First-principles data

When the reaction AlCl3* → AlCl2* + Cl* on Al/Rh-terminated RhAl(110) precovered with 3.0 PF3 per nm² (1.01 nm² cell) is calculated with optB88-vdW//rev-vdW-DF2 (remark: the same calculation in rev-vdW-DF2 missed its lab check on clean surfaces' barriers; the layer rearranges into a higher form than its reference, and a lower one may exist; no saddle was found on the path), the energy of the proposed path's top above the adsorbed reactant is 0.26 eV, the energy of the proposed path's top relative to the gas-phase reactant is -1.68 eV and the energy of the proposed path's top less that on the clean surface, both relative to the gas is 0.24 eV.

We ran optB88-vdW//rev-vdW-DF2 on Si3H8(a) → SiH3SiH2SiH2(a) + H(a) on Si-terminated NbSi2(10-12) predosed to a coverage of 5.2 I atoms/nm² (periodic surface cell of 1.53 square nanometres) (remark: the same calculation in rev-vdW-DF2 missed its lab check on clean surfaces' barriers; an adsorbed state may be short-lived; the surface itself rearranges; the layer rearranges into a higher form than its reference, and a lower one may exist; no saddle, as the path falls straight to the products) and found that its energy of the proposed path's top above the adsorbed reactant is 0.23 eV.

We ran RPBE//rev-vdW-DF2 on Zn–N(CH3)2 bond cleavage in Zn(N(CH3)2)(C2H5)* to Zn(C2H5)* + N(CH3)2* on W(110) (remark: no saddle, as the path falls straight to the products; the top lies below the separated reactants or products) and found that its energy of the proposed path's top above the adsorbed reactant is -0.01 eV and its energy of the proposed path's top relative to the gas-phase reactant is -1.42 eV.

We ran optB88-vdW//rev-vdW-DF2 on SiBr2CH3* dissociation to SiBrCH3* and Br* on Mo/Si-terminated t-MoSi2(110) (remark: the same calculation in rev-vdW-DF2 missed its lab check; no saddle, and the path may rise further) and found that its energy of the proposed path's top above the adsorbed reactant is 0.11 eV.

We ran optB88-vdW//rev-vdW-DF2 on the reaction BHF2* → BF2* + H* on Rh(100) (remark: the same calculation in rev-vdW-DF2 missed its lab check; no saddle was found on the path) and found that its energy of the proposed path's top above the adsorbed reactant is 0.00 eV and its energy of the proposed path's top relative to the gas-phase reactant is -0.14 eV.

We ran optB88-vdW//rev-vdW-DF2 on the reaction AlHI(a) → AlI(a) + H(a) on Al-terminated γ-TiAl(110) (remark: the same calculation in rev-vdW-DF2 missed its lab check; no saddle, as the path falls straight to the products) and found that its energy of the proposed path's top above the adsorbed reactant is 0.15 eV.

When SiBrI* dissociation into SiBr* + I* on ScSi(010) (Sc/Si termination, c < a < b setting) is calculated with rev-vdW-DF2 (remark: this method missed its lab check; no saddle was found on the path; further bonds break past the saddle), the energy of the proposed path's top above the adsorbed reactant is 0.17 eV.

We ran optB88-vdW//rev-vdW-DF2 on the reaction IrCl3* → IrCl2* + Cl* on Si-terminated IrSi(011) (axes b < a < c) precovered with 7.6 Si per nm² (1.57 nm² cell) (remark: the same calculation in rev-vdW-DF2 missed its lab check on clean surfaces' barriers; an adsorbed state may be short-lived; it may split as it lands; no saddle, as the path falls straight to the products) and found that its energy of the proposed path's top above the adsorbed reactant is 0.04 eV.